Calculated properties

Task: estimate the optB86b-vdW result for V2ZrTaW4Si4 in Amm2 (remark: doubtful: it includes the strain energy of another functional's geometry).
Answer: formation enthalpy -0.32 eV atom⁻¹

Task: estimate the SOGGA result for NiAgCu2 in P2/m (+2% biaxial strain parallel to (100), zero out-of-plane strain).
Answer: density of electronic states g(E) within roughly 0.2 eV on either side of the Fermi level 0.528 states/eV per atom, Fermi-surface average of vF 4.941 10⁵ m/s, strain-induced change in total energy 10.82 meV/atom and average in-plane stress (tensile positive) 6.968 GPa

Q: What does DFT (PBEsol) give for Pb2Cd3Se3Te2 in R3m?
A: The V/N is 34.3 Å³/atom.

Q: What does r2SCAN meta-GGA give for Ge3Si3C2 in Pmm2 (-3.6% uniaxial strain along [001])?
A: The cell length a is 3.557 Å, the b-axis lattice constant is 3.602 Å, the lattice parameter c is 9.739 Å, the theoretical density is 4.340 g/cm3, the average nearest-neighbor distance is 2.127 Å and the minimum distance from Si to its nearest neighbors is 2.018 Å.

Task: estimate the rev-vdW-DF2 result for Nb3VO10 in Pm.
Answer: electron effective mass 1.20 m_e

Q: What does HSE06 hybrid DFT give for In5GaP4Sb2 in Pmm2 (+1.6% biaxial strain parallel to (010), zero out-of-plane strain)?
A: The calculated smallest direct gap is 0.312 eV.

Q: What does DFT (PBEsol) give for Cu3IrCd8 in Pm-3m (lattice fixed to that of Cu3IrIn8)?
A: The density of electronic states g(E) within roughly 0.4 eV on either side of the Fermi level is 0.406 states/eV per atom.

Task: estimate the DFT (PBEsol) result for Sr4ZnCdSn4O2S12 in P-4 (lattice fixed to that of Sr4ZnCdGe4O2S12).
Answer: electron effective mass 0.23 m_e